Calculated properties

CF/WSeTe bilayer; HSE06 with r²SCAN's spin-orbit shift; computed E_g(WSeTe) 1.49 eV; computed E_g(CF) 4.91 eV
rhombohedral IrF₃(0001) on top of trigonal AlPO₄(0001); r²SCAN+rVV10; shortest interfacial contact distance 1.76 angstrom; interface dipole barrier -0.533 eV
chalcopyrite CuBS₂(103) on top of orthorhombic FeP₂(001); r²SCAN+rVV10 with HSE06 band edges; VBO (CuBS₂ relative to FeP₂) -0.455 eV; CBO (CuBS₂ relative to FeP₂) 0.667 eV
hexagonal LiO(101̄0) on top of t-ZrO₂(101); r²SCAN+rVV10; W_sep 0.778 J/m²; shortest interfacial contact distance 1.86 angstrom; interface dipole barrier -1.93 eV
monoclinic NbSb₂(101̄) on top of orthorhombic perovskite NdGaO₃(110); r²SCAN+rVV10 (remark: this method failed a lab check: work of separation); W_sep 0.728 J/m²
wolframite-type ZnWO₄(110) on top of orthorhombic BaZnF₄(010); r²SCAN+rVV10 with HSE06 band edges; VBO (ZnWO₄ relative to BaZnF₄) 1.33 eV; CBO (ZnWO₄ relative to BaZnF₄) -1.49 eV
monolayer α-In2Se3 (octahedral In down) on Ru(10-11); r²SCAN+rVV10 (remark: the sheet didn't stay whole); work per unit area to rigidly separate the interface 3.28 J/m²; interlayer distance 1.77 angstrom; contact work function 5.12 eV; E_vac(with sheet) − E_vac(without sheet) -0.914 eV
cubic AlAs(110) on top of tetragonal CuInSe₂(110), coincidence cell 2; r²SCAN+rVV10; W_sep 0.638 J/m²; shortest interfacial contact distance 2.33 angstrom; interface dipole barrier -0.0634 eV
CrSi2-type TaGe₂(101̄1) on monoclinic Nb₂O₅(100); r²SCAN+rVV10 with HSE06 band edges (remark: this method failed a lab check: a barrier's change between two metals on one substrate); barrier height Φ_Bn 0.305 eV; barrier height Φ_Bp 3.80 eV
trigonal Te(101̄0) on top of orthorhombic Zn₂SnO₄(010) [spinel (110)]; r²SCAN+rVV10 with HSE06 band edges; VBO (Te relative to Zn₂SnO₄) 2.29 eV; CBO (Te relative to Zn₂SnO₄) -0.110 eV
CaGe/SiGe(001) stack; DFT-r2SCAN; interface energy per unit area 0.654 J/m²
Ca2SnO4 in Pbam; derived from HSE06 and from an estimate of the branch point (r²SCAN); shifted CNL position E_CNL − E_C -0.975 eV
hexagonal Zn(0001) on top of zircon-type ThSiO₄(110), coincidence cell 2; r²SCAN+rVV10 (remark: this method failed a lab check: work of separation); W_sep 0.541 J/m²
F-43m GaN(110) on P-3m1 SrMg2As2(0001), fit 2; r²SCAN+rVV10; W_sep 1.36 J/m²; shortest interfacial contact distance 2.00 angstrom; interface dipole barrier 1.66 eV
B2 NdZn(111) on top of rhombohedral Sr₂NBr(101̄4); r²SCAN+rVV10; shortest interfacial contact distance 2.05 angstrom; interface dipole barrier 1.94 eV
Ba₀.₅Pb₀.₅Zr₀.₇₅Hf₀.₂₅O₃/PbSnO₃ heterojunction (substrate: SrHfO₃(001)); a dielectric-dependent hybrid + SOC; VBO (Ba₀.₅Pb₀.₅Zr₀.₇₅Hf₀.₂₅O₃ relative to PbSnO₃) -0.0787 eV; computed E_g(Ba₀.₅Pb₀.₅Zr₀.₇₅Hf₀.₂₅O₃) 4.24 eV; computed E_g(PbSnO₃) 3.03 eV
face-centered cubic Al(100) on top of tetragonal BaHfN₂(001); r²SCAN+rVV10; shortest interfacial contact distance 1.82 angstrom; interface dipole barrier 2.32 eV
tetragonal TlInSe₂(211) on top of cubic ZnTe(100); r²SCAN+rVV10; W_sep 0.477 J/m²; shortest interfacial contact distance 2.45 angstrom; interface dipole barrier -0.514 eV
monoclinic CuAl(101̄) on top of hexagonal ZrB₂(101̄1); r²SCAN+rVV10; W_sep 2.98 J/m²; shortest interfacial contact distance 1.97 angstrom; contact potential across the interface 0.150 eV
cubic SiC₂N₄(110) on top of cubic Ge(110); r²SCAN+rVV10; W_sep 1.23 J/m²; shortest interfacial contact distance 1.93 angstrom; interface dipole barrier 0.983 eV
fcc Cu(100) on scheelite ZrGeO₄(001); r²SCAN+rVV10 with HSE06 band edges (remark: this method failed a lab check: a barrier's change between two metals on one substrate); barrier height Φ_Bn 1.18 eV; barrier height Φ_Bp 4.64 eV
Cmc21 Cs2S3(110) on Fd-3m Si(111); r²SCAN+rVV10; shortest interfacial contact distance 2.22 angstrom
In0.1875Al0.8125As0.3125P0.6875/In0.1875Al0.0625Ga0.75P on GaAs(110); HSE06 + SOC; CBO (In₀.₁₈₇₅Al₀.₀₆₂₅Ga₀.₇₅P relative to In₀.₁₈₇₅Al₀.₈₁₂₅As₀.₃₁₂₅P₀.₆₈₇₅) 0.196 eV; VBO (In₀.₁₈₇₅Al₀.₈₁₂₅As₀.₃₁₂₅P₀.₆₈₇₅ relative to In₀.₁₈₇₅Al₀.₀₆₂₅Ga₀.₇₅P) -0.280 eV; computed E_g(In₀.₁₈₇₅Al₀.₈₁₂₅As₀.₃₁₂₅P₀.₆₈₇₅) 2.06 eV; computed E_g(In₀.₁₈₇₅Al₀.₀₆₂₅Ga₀.₇₅P) 1.97 eV
trigonal Ho₂O₂Se(0001) on top of rhombohedral AlF₃(0001), coincidence cell 2; r²SCAN+rVV10; W_sep 0.654 J/m²; shortest interfacial contact distance 1.78 angstrom; interface dipole barrier -1.47 eV
Fm-3m TiC(100) on Fm-3m ZrO2(111); r²SCAN+rVV10; shortest interfacial contact distance 2.08 angstrom; interface dipole barrier -0.0410 eV
Fm-3m InTe(111) on Im-3m K(110); r²SCAN+rVV10; W_sep 1.03 J/m²; shortest interfacial contact distance 3.22 angstrom; contact potential across the interface 2.55 eV
α-Co₂Si(100) on orthorhombic Rb₂PtS₂(001), coincidence cell 2; r²SCAN+rVV10 with HSE06 band edges (remark: this method failed a lab check: a barrier's change between two metals on one substrate); barrier height Φ_Bn 0.748 eV; barrier height Φ_Bp 1.66 eV
tetragonal Ta₂Se(001) on top of tetragonal HgCdTe₂(001) [zincblende (100)]; r²SCAN+rVV10 (remark: this method failed a lab check: work of separation); W_sep 0.367 J/m²
cubic GaP(110) on top of tetragonal AlInP₂(100) [zincblende (110)]; r²SCAN+rVV10 with HSE06 band edges; VBO (GaP relative to AlInP₂) 0.145 eV; CBO (GaP relative to AlInP₂) 0.171 eV
tetragonal TaO₂(100) on top of rhombohedral Al₂O₃(0001); r²SCAN+rVV10 (remark: this method failed a lab check: work of separation); W_sep 0.797 J/m²
P-AuBr(001) on top of cubic GaAs(110); r²SCAN+rVV10 with HSE06 band edges; VBO (AuBr relative to GaAs) -0.642 eV; CBO (AuBr relative to GaAs) 0.556 eV
BaCu₂O₂ in I4₁/amd, #141; DFT-HSE06; computed E_g (direct) 2.58 eV; computed SOC-corrected band gap 2.55 eV